Calculations on the (110) surface of Mo2WTa (P4/mmm) (slab thickness = 6.7 Å) with HSE06 yield a work function of 4.78 eV.